We ran r²SCAN on LiAl(CN2)2(011) surface in #60 and found that its γ_surf is 0.64 J m⁻². We ran r²SCAN on cubic zirconium(IV) nitride(100) surface (remark: may be polar) and found that its γ_surf is 2.00 J m⁻². We ran r²SCAN on CaTiNiPtBi2(001) surface in #24 (spin-restricted) and found that its γ_surf is 1.04 J m⁻². We ran r²SCAN on GdIr3O6(10-1) surface in #12 and found that its γ_surf is 1.40 J m⁻². When Rb4Ga4Ge19(100) surface in #218 is calculated with r²SCAN (remark: may be polar), the γ_surf is 0.81 J m⁻². When the (100) surface of PtGeSe in P213 is calculated with r2SCAN+rVV10, the γ_surf is 1.31 J m⁻². When ordered Cd0.5Zn0.5As2(311) surface in #22 is calculated with r2SCAN+rVV10 (remark: may be polar), the γ_surf is 0.69 J m⁻². We ran r²SCAN on PdAg(10-10) surface in #194 and found that its γ_surf is 1.27 J m⁻². We ran r²SCAN on the (110) surface of TaNiAl in F-43m (no spin) and found that its γ_surf is 2.78 J m⁻². When the (11-20) surface of MoZn2 in P63/mmc is calculated with r²SCAN, the γ_surf is 1.88 J m⁻². When Ti4Ta5O(102) surface in #71 is calculated with r²SCAN, the γ_surf is 2.30 J m⁻². When Nb5TcNi2B6(310) surface in #8 (spin-restricted) is calculated with r²SCAN, the γ_surf is 3.05 J m⁻². When NaZrSe2(10-17) surface in #166 is calculated with r²SCAN, the γ_surf is 0.42 J m⁻². When Li2In4AlAs3Se4(170) surface in #36 is calculated with r2SCAN+rVV10, the γ_surf is 0.56 J m⁻². We ran r²SCAN on Mg2AgB2(01-15) surface in #166 and found that its γ_surf is 1.16 J m⁻². We ran r²SCAN on the (10-12) surface of MnB4 in P63/mmc and found that its γ_surf is 2.69 J m⁻². When γ-tungsten trioxide(100) surface is calculated with r2SCAN+U, the γ_surf is 0.93 J m⁻². We ran r²SCAN on Cu3Sc7Ge4W12S42(001) surface in #1 and found that its γ_surf is 0.07 J m⁻². We ran r²SCAN on tetragonal pentamolybdenum trisilicide(112) surface in #140 and found that its γ_surf is 2.55 J m⁻². When Sc4AlO3(10-10) surface in #194 is calculated with r²SCAN, the γ_surf is 1.27 J m⁻². We ran r²SCAN on ScMgZn2(331) surface in #225 and found that its γ_surf is 1.38 J m⁻². We ran r²SCAN on Ag2HfO3(11-20) surface in #161 and found that its γ_surf is 0.72 J m⁻². When NaY2MgIrH12(0001) surface in #160 is calculated with r²SCAN (remark: may be polar), the γ_surf is 0.59 J m⁻². We ran r2SCAN+rVV10 on AgHg2AlTe4(001) surface in #121 and found that its γ_surf is 0.24 J m⁻².